First-principles data

RbLuF$_4$ (P4/mbm) by DFT-r2SCAN (remark: without LO-TO splitting) => ω$_{max}$(Γ) 581 cm^-1
LiHgS (I4/mmm) by DFT-r2SCAN (remark: without LO-TO splitting) => ω$_{max}$(Γ) 392 cm^-1
barium hexafluorozirconate (BaZrF$_6$) (Cmme) by DFT-r2SCAN (remark: without LO-TO splitting) => ω$_{max}$(Γ) 555 cm^-1
Li$_2$ThP$_2$ (P$\bar{3}$m1) by r²SCAN+rVV10 (remark: without LO-TO splitting) => ω$_{max}$(Γ) 378 cm^-1